DFT results

Within r²SCAN+rVV10, HfCl4 adsorbed on a full inhibitor layer of hexanethiol (bound by HexSH → C6H13S* + ½ H2; 5.7 per nm²), less one molecule per cell, on clean (0001) facet of Ru (lateral cell area: 1.57 nm²) (remark: not checked against measurements) is found to have a molecular ΔE_ads (negative for binding) of -0.53 eV.
Tricarbonyl(trimethylenemethane)ruthenium adsorbed on a full inhibitor layer of butylphosphonic acid (bound by BuPO3H2 + OH* → PC4H10O3* + H2O; 3.3 per nm²) on amorphous HfO₂ with 6.7×10¹⁴ OH/cm² (lateral cell area: 1.19 nm²) was studied in HSE06-D3(BJ)//r²SCAN+rVV10 (remark: not checked against measurements; one patch of a glass that a learned potential made), where its molecular ΔE_ads (negative for binding) equals -0.61 eV.
Within optB88-vdW//r²SCAN+rVV10, WCl5 adsorbed on a full inhibitor layer of acetylacetone (enol) (bound by Hacac → C5H7O2* + ½ H2; 2.7 per nm²), less one molecule per cell, on bare W(110) (1.48 nm² cell) (remark: not checked against measurements) is found to have a molecular ΔE_ads (negative for binding) of -5.55 eV.
Within optB88-vdW//r²SCAN+rVV10, Mo(CO)6 adsorbed on a full inhibitor layer of (dimethylamino)trimethylsilane (bound by SiMe3(NMe2) + H* → SiC3H9* + C2H7N; 2.8 per nm²) on amorphous SiO₂ with 4.1×10¹⁴ OH/cm² (lateral cell area: 1.45 nm²) (remark: not checked against measurements; one patch of a glass that a learned potential made; the slab has a lower form) is found to have a molecular ΔE_ads (negative for binding) of -0.73 eV.
MoF6 adsorbed on a full inhibitor layer of aniline (bound by aniline → C6H6N* + ½ H2; 4.5 per nm²) on clean TiN(100) surface (lateral cell area: 1.78 nm²) was studied in r²SCAN+rVV10 (remark: not checked against measurements; it binds more strongly between the inhibitors; the adsorbed precursor is ionized, so this holds only at about one per cell), where its molecular ΔE_ads (negative for binding) equals -1.12 eV.
Within optB88-vdW//r²SCAN+rVV10, tricarbonyl(2,3-dimethylbutadiene)ruthenium adsorbed on a full inhibitor layer of ethanol (bound by EtOH → C2H5O* + ½ H2; 4.7 per nm²) on clean (111) facet of Cu (lateral cell area: 1.48 nm²) (remark: not checked against measurements) is found to have a molecular ΔE_ads (negative for binding) of -0.63 eV.
(1-ethyl-1,4-cyclohexadiene)(ethylbenzene)ruthenium adsorbed on a full inhibitor layer of acetylacetone (enol) (bound by Hacac + NH2* → C5H7O2* + NH3; 3.4 per nm²) on amorphous Si₃N₄ surface with 4.3 NH₂ nm⁻² and 4.3 NH nm⁻² (lateral cell area: 1.16 nm²) was studied in optB88-vdW//r²SCAN+rVV10 (remark: not checked against measurements; crowded by its periodic images; one patch of a glass that a learned potential made; the slab has a lower form), where its molecular ΔE_ads (negative for binding) equals -1.21 eV.
H2 adsorbed on amorphous Ta2O5 with 4.7 OH per nm², carrying the product of O-H* + Ru(EtCp)2 → O-Ru(EtCp)* + EtCpH (1.27 nm² cell) was studied in rev-vdW-DF2//r²SCAN+rVV10 (remark: not checked against measurements; one patch of a glass that a learned potential made; the adsorbed molecule has a nearly broken bond; the slab has a lower form), where its molecular ΔE_ads (negative for binding) equals -0.37 eV.
Within r²SCAN+rVV10, acetic acid adsorbed on model Ru native oxide: disordered RuO₂ overlayer on Ru(0001), 3.8 OH per nm² (lateral cell area: 1.57 nm²) (remark: not checked against measurements; one patch of a glass that a learned potential made) is found to have a molecular ΔE_ads (negative for binding) of -1.51 eV.
Within ωB97M-V//r²SCAN+rVV10, trimethylaluminium adsorbed on a full inhibitor layer of acetic acid (bound by AcOH + OH* → C2H3O2* + H2O; 5.4 per nm²), less one molecule per cell, on amorphous Al2O3 with 7.2 OH per nm² (1.11 nm² cell) (remark: not checked against measurements; one patch of a glass that a learned potential made; the reference layer relaxed to a lower form; the slab has a lower form) is found to have a molecular ΔE_ads (negative for binding) of -1.53 eV.
RuO4 adsorbed on amorphous WO3 with 4.1 OH per nm² (a model of tungsten's native oxide) (1.46 nm² cell) was studied in ωB97M-V//r²SCAN+rVV10 (remark: not checked against measurements; one patch of a glass that a learned potential made), where its molecular ΔE_ads (negative for binding) equals -0.65 eV.
HfCl4 adsorbed on a full inhibitor layer of 3-hexyne (bound by hexyne → C6H9* + ½ H2; 3.4 per nm²), less one molecule per cell, on clean (0001) facet of Co (lateral cell area: 1.47 nm²) was studied in r²SCAN+rVV10 (remark: not checked against measurements), where its molecular ΔE_ads (negative for binding) equals -0.66 eV.
Within r²SCAN+rVV10, MoCl5 adsorbed on amorphous MoO3 with 4.1 OH per nm² (a model of molybdenum's native oxide) (1.46 nm² cell) (remark: not checked against measurements; one patch of a glass that a learned potential made) is found to have a molecular ΔE_ads (negative for binding) of -1.14 eV.
H2 adsorbed on θ-TaN(0001), with a full layer of NH in the places of the next N (lateral cell area: 0.89 nm²) was studied in RPBE//r²SCAN+rVV10 (remark: not checked against measurements; its electronic state is in doubt), where its molecular ΔE_ads (negative for binding) equals 0.04 eV.
Within RPBE//r²SCAN+rVV10, TaCl5 adsorbed on bare Mo(110) (1.12 nm² cell) (remark: not checked against measurements) is found to have a molecular ΔE_ads (negative for binding) of -2.33 eV.
Within r²SCAN+rVV10, MoO2Cl2 adsorbed on a full inhibitor layer of butanal (bound by butanal + H* → C4H9O*; 3.0 per nm²), less one molecule per cell, on hydroxylated m-ZrO₂(-111) with 4.5 bridging OH/nm² (lateral cell area: 1.33 nm²) (remark: not checked against measurements) is found to have a molecular ΔE_ads (negative for binding) of -2.22 eV.
SiH4 adsorbed on pristine Si₀.₅Ge₀.₅(100) with tilted dimers in a p(2×2) arrangement (lateral cell area: 1.22 nm²) was studied in rev-vdW-DF2//r²SCAN+rVV10 (remark: not checked against measurements; one random arrangement of the alloy), where its molecular ΔE_ads (negative for binding) equals -0.34 eV.
Within HSE06-D3(BJ)//r²SCAN+rVV10, SnCl4 adsorbed on 2×1-reconstructed Si(100) with both atoms of each dimer terminated by one Cl apiece (lateral cell area: 1.18 nm²) (remark: not checked against measurements) is found to have a molecular ΔE_ads (negative for binding) of -0.41 eV.
Within optB88-vdW//r²SCAN+rVV10, HfCl4 adsorbed on a full inhibitor layer of (dimethylamino)trimethylsilane (bound by SiMe3(NMe2) → SiC5H14N* + ½ H2; 1.8 per nm²) on clean (111) facet of Pt (lateral cell area: 1.67 nm²) (remark: not checked against measurements; it binds more strongly between the inhibitors) is found to have a molecular ΔE_ads (negative for binding) of -0.60 eV.